Simulation summary

atomic Cl adsorbed on amorphous HfO2 with 6.7 F per nm², adsorbate loading of 0.84 per nm² by r²SCAN+rVV10 (remark: one small patch, and a learned potential made the glass; the surface is metastable, as it has a lower form) => shortest Cl-Hf bond length between adsorbate and surface 2.43 Å